Simulation summary

With PBEsol+D3(BJ), we obtain for NaAg2AlF6 (Fm-3m) (at 4.5 GPa) a hole effective mass (harmonic mean over directions) of 3.237 m_e. Calculations on NiSeBr (C2/m, no. 12) (on the lattice of PdSeBr) with rev-vdW-DF2 (remark: doubtful: the gap is so narrow that the bands may be inverted) yield a hole effective mass (harmonic mean over directions) of 1.096 m_e. With TASK, we obtain for C20H14S2 (P2_1/c, no. 14) (at 2 GPa) a hole effective mass (harmonic mean over directions) of 2.186 m_e. Calculations on PbTlGeO3F (P-6m2, no. 187) with r2SCAN meta-GGA yield a hole effective mass (harmonic mean over directions) of 1.206 m_e.